Simulation summary

1. MnVAsP in P3m1: WC density of states within about 0.2 eV of the Fermi level 0.713 states/eV per atom, mean Fermi velocity 2.266 10⁵ m/s, spin polarisation near the Fermi level -0.27 %, largest spin moment on one atom 1.746 μB
2. ordered Sc0.5In0.5N in R-3m: GGA-PBEsol lowest optical phonon at the zone centre (negative if imaginary) 132.6 cm⁻¹
3. Sr2TiMnO6 in P4/mmm, fixed Ca2TiMnO6 cell: DFT-LDA mean distance to the nearest neighbour 2.007 Å, mean distance from the Sr site to its 12 nearest neighbours 2.649 Å
4. Al6Se7 in P21/m: PET-OMAD-S (machine-learned potential) formation energy -0.65 eV/atom